Simulation summary

1. HBr adsorbed on bare Ta(110), coverage 0.81 per nm², intact: r2SCAN+rVV10 (remark: at best metastable, as a reacted form is lower in r2SCAN+rVV10) shortest Br_ads–Ta_surf bond distance 2.79 angstrom, largest Br-H bond length change upon adsorption 0.029 angstrom